Computed values

trigonal HfS4Se6Ti4 (P3m1, #156), Sb incorporated on the Ti sublattice (Sb_Ti) (site 2 of 4), 25% Sb by WC => density of states within about 0.4 eV of the Fermi energy 0.390 states/eV per atom